HfZrO4 (Pc), S on O's site, polar orthorhombic phase, Hf and Zr in alternate (001) planes, charge -1, spin 1/2, on the O site with 1 Hf and 2 Zr at a mean 2.11 Å, about C1 symmetry, nucleus: Zr with 7 O at 2.09 to 2.22 Å, 3.19 Å from the atom with the most spin by HSE06 hybrid DFT (remark: hardly checked against measurements for such a metal; much of the isotropic part may be the PAW potential's error; the isotropic part is numerically unsure by about 3 MHz; the orbital term is left out, and may be large; the isotropic part lacks core polarization) -> ⁹¹Zr principal hyperfine coupling constant of smallest magnitude 22.6 MHz, zirconium-91 principal hyperfine coupling (intermediate in magnitude) 36.5 MHz, ⁹¹Zr principal hyperfine coupling constant of largest magnitude 43.9 MHz
baddeleyite (ZrO<sub>2</sub>), Ti–C defect pair (Ti<sub>Zr</sub>–C<sub>O</sub>), charge -1, spin 1/2, on the O site with 4 Zr at a mean 2.21 Å, about C1 symmetry, nucleus: Zr with 6 O at 2.04 to 2.32 Å and 1 C at 2.26 Å, 2.26 Å from the atom with the most spin by HSE06 hybrid DFT (remark: hardly checked against measurements for such a metal; this charge is never the stable one; the isotropic part is numerically unsure by about 3 MHz; the isotropic part lacks core polarization) -> ⁹¹Zr principal hyperfine coupling constant of smallest magnitude -18.3 MHz, zirconium-91 principal hyperfine coupling (intermediate in magnitude) -20.8 MHz, ⁹¹Zr principal hyperfine coupling constant of largest magnitude -35.7 MHz
corundum (Al<sub>2</sub>O<sub>3</sub>), Zr–La defect pair (Zr<sub>Al</sub>–La<sub>Al</sub>), charge 0, spin 1/2, about C3 symmetry, nucleus: Zr with 6 O at 2.08 to 2.13 Å, part of the defect and with the most spin by HSE06 hybrid DFT (remark: hardly checked against measurements for such a metal; much of the isotropic part may be the PAW potential's error; the isotropic part is numerically unsure by about 3 MHz; the orbital term is left out, and may be large; the isotropic part lacks core polarization) -> ⁹¹Zr principal hyperfine coupling constant of smallest magnitude 38.8 MHz, zirconium-91 principal hyperfine coupling (intermediate in magnitude) 91.5 MHz, ⁹¹Zr principal hyperfine coupling constant of largest magnitude 91.5 MHz
zircon-type ZrSiO<sub>4</sub>, H–vacancy defect pair (H<sub>i</sub>–v<sub>O</sub>), charge 0, spin 1/2, about Cs symmetry, nucleus: Zr with 7 O at 2.09 to 2.30 Å and 1 H at 2.36 Å, 3.76 Å from the atom with the most spin by HSE06 hybrid DFT (remark: hardly checked against measurements for such a metal; this charge is never the stable one; much of the isotropic part may be the PAW potential's error; the isotropic part is numerically unsure by about 3 MHz; the orbital term is left out, and may be large; the isotropic part lacks core polarization) -> ⁹¹Zr principal hyperfine coupling constant of smallest magnitude 2.33 MHz, zirconium-91 principal hyperfine coupling (intermediate in magnitude) 11.0 MHz, ⁹¹Zr principal hyperfine coupling constant of largest magnitude 26.5 MHz
cubic Y2O3 (Ia-3), Zr on Y's site next to Zr on Y's site, charge -1, spin 1/2, on the Y site with 6 O at a mean 2.28 Å and the Y site with 6 O at a mean 2.28 Å, about C1 symmetry, nucleus: Zr with 6 O at 2.16 to 2.26 Å, part of the defect and with the most spin by HSE06 hybrid DFT (remark: hardly checked against measurements for such a metal; much of the isotropic part may be the PAW potential's error; the isotropic part is numerically unsure by about 3 MHz; the orbital term is left out, and may be large; the isotropic part lacks core polarization) -> ⁹¹Zr principal hyperfine coupling constant of smallest magnitude -57.8 MHz, zirconium-91 principal hyperfine coupling (intermediate in magnitude) -59.2 MHz, ⁹¹Zr principal hyperfine coupling constant of largest magnitude -90.3 MHz
AlN, Zr–Ge defect pair (Zr<sub>Al</sub>–Ge<sub>Al</sub>), charge +1, spin 1/2, about Cs symmetry, nucleus: Zr with 5 N at 2.04 to 2.71 Å, part of the defect and with the most spin by HSE06 hybrid DFT (remark: hardly checked against measurements for such a metal; this charge is never the stable one; much of the isotropic part may be the PAW potential's error; the isotropic part is numerically unsure by about 3 MHz; the orbital term is left out, and may be large; the isotropic part lacks core polarization) -> ⁹¹Zr principal hyperfine coupling constant of smallest magnitude 50.8 MHz, zirconium-91 principal hyperfine coupling (intermediate in magnitude) 61.8 MHz, ⁹¹Zr principal hyperfine coupling constant of largest magnitude 116 MHz
baddeleyite-type HfO<sub>2</sub>, Zr–Ca defect pair (Zr<sub>Hf</sub>–Ca<sub>Hf</sub>), charge -1, spin 1/2, about C1 symmetry, nucleus: Zr with 7 O at 1.95 to 2.30 Å, part of the defect, 3.83 Å from the atom with the most spin by HSE06 hybrid DFT (remark: this charge is never the stable one; the isotropic part is numerically unsure by about 3 MHz; the isotropic part lacks core polarization) -> ⁹¹Zr principal hyperfine coupling constant of smallest magnitude -0.08 MHz, zirconium-91 principal hyperfine coupling (intermediate in magnitude) 0.19 MHz, ⁹¹Zr principal hyperfine coupling constant of largest magnitude 0.22 MHz